| Compound | Space group | Functional | Remark | Result |
|---|---|---|---|---|
| YBi2O4I | P4/mmm | HSE06 | - | calculated smallest valence-to-conduction band separation at the same k-point 2.81 eV |
| Ti2SnN | P6_3/mmc | r2SCAN | - | average volume per atom 14.6 Å^3/atom |
| zircon-type ScAsO4 | I4_1/amd | HSE06 | - | ΔH_f -2.36 eV/atom |
| Fe4Zn9 | I-43m | r²SCAN, for the best-conducting or the mean polarisation | above a zero of ε1 at 0.90 eV that is too damped to count | first plasmon energy E_p (best-conducting or mean polarisation) 13.27 eV |